DFT results

Calculations on the 48 Zn atoms in amorphous In-Zn mixed oxide with a molar In-to-Zn ratio of 1:2 (no defects, quench #7) with r2SCAN with semicore states (remark: such values missed their lab check; a learned potential made the glass) yield a mean absolute ⁶⁷Zn quadrupolar coupling constant C_Q over all sites of 21.9 MHz, a mean absolute value of C_Q (e²qQ/h) for ⁶⁷Zn in the 36 ZnO4 polyhedra of 21.2 MHz and a mean absolute value of C_Q (e²qQ/h) for ⁶⁷Zn in the 10 ZnO5 polyhedra of 18.0 MHz.

With HSE06 on r2SCAN geometries, we obtain for amorphous 5:1:6 indium-gallium-zinc oxide (no defects) (remark: such values missed their lab check; a learned potential made the glass) a mean size of the quadrupole coupling C_Q of ⁶⁷Zn, highest of 7 quenched samples of 22.3 MHz, a 1σ spread of the average magnitude of the ⁶⁷Zn nuclear quadrupole coupling constant (C_Q) over 7 quenched structures of 0.5 MHz, a mean size of the quadrupole coupling C_Q of ⁷¹Ga, mean over 7 quenched samples of 17.1 MHz, an average magnitude of the ⁷¹Ga quadrupole coupling constant C_Q, minimum of 7 quenched samples of 13.2 MHz, a gallium-71 mean absolute C_Q (max of 7 quenched samples) of 19.4 MHz and a 1σ variation of the mean ⁷¹Ga C_Q magnitude across 7 quenched samples of 2.2 MHz.

Calculations on the 12 Zn atoms in amorphous 3:2:1 indium-gallium-zinc oxide (no defects, quench #7) with LAK on r2SCAN geometries (remark: such values missed their lab check; a learned potential made the glass) yield a mean absolute ⁶⁷Zn quadrupolar coupling constant C_Q over all sites of 21.6 MHz and a mean absolute value of C_Q (e²qQ/h) for ⁶⁷Zn in the 10 ZnO4 polyhedra of 21.8 MHz.

With LAK on r2SCAN geometries, we obtain for the 14 Zn atoms in amorphous 3:1:1 indium-gallium-zinc oxide (no defects, quench #8) (remark: such values missed their lab check; a learned potential made the glass) a mean absolute ⁶⁷Zn quadrupolar coupling constant C_Q over all sites of 22.7 MHz, a mean absolute value of C_Q (e²qQ/h) for ⁶⁷Zn in the 9 ZnO4 polyhedra of 23.1 MHz and a mean absolute value of C_Q (e²qQ/h) for ⁶⁷Zn in the 3 ZnO5 polyhedra of 14.3 MHz.

With r2SCAN with semicore states, we obtain for the 18 Zn atoms in amorphous In-Ga-Zn oxide (In:Ga:Zn = 2:1:1) (defect-free, quenched sample 8) (remark: such values missed their lab check; a learned potential made the glass) a mean absolute ⁶⁷Zn quadrupolar coupling constant C_Q over all sites of 22.8 MHz, a mean absolute value of C_Q (e²qQ/h) for ⁶⁷Zn in the 14 ZnO4 polyhedra of 22.9 MHz and a mean absolute value of C_Q (e²qQ/h) for ⁶⁷Zn in the 3 ZnO5 polyhedra of 27.2 MHz.